Q: What does r2SCAN give for the vanadium molybdenum nitride VMo3N (P4/nmm)?
A: The enthalpy of formation is -0.4 eV per atom.

Q: What does r2SCAN give for Li3MgGe3O8 (R-3m)?
A: The enthalpy of formation is -1.9 eV per atom.

Task: estimate the r2SCAN result for the scandium aluminum boride Sc2AlB6 (P6/mmm).
Answer: enthalpy of formation -0.6 eV per atom

Task: estimate the r2SCAN result for the zirconium tin oxide ZrSnO4 (Pmn21).
Answer: enthalpy of formation -2.8 eV per atom

Task: estimate the r2SCAN result for the copper gallium sulfide Cu3GaS4 (P2221).
Answer: enthalpy of formation -0.5 eV per atom

Q: What does r2SCAN+rVV10 give for RuAsSe (P-1)?
A: The enthalpy of formation is -0.5 eV per atom.

Q: What does PBEsol give for the lithium copper arsenide LiCu2As (F-43m)?
A: The enthalpy of formation is -0.1 eV per atom.

Q: What does r2SCAN give for Ti3ON (Imm2) (no spin)?
A: The enthalpy of formation is -1.9 eV per atom.

Task: estimate the r2SCAN result for ZnAlON (Pmm2).
Answer: enthalpy of formation -1.6 eV per atom

Q: What does r2SCAN+rVV10 give for the tantalum vanadium oxide TaVO5 (P4/n)?
A: The enthalpy of formation is -2.8 eV per atom.

Task: estimate the r2SCAN result for SrAcGaTiO6 (F-43m).
Answer: enthalpy of formation -3.2 eV per atom

Task: estimate the r2SCAN+rVV10 result for GaSi3Se (P-3m1).
Answer: enthalpy of formation -0.3 eV per atom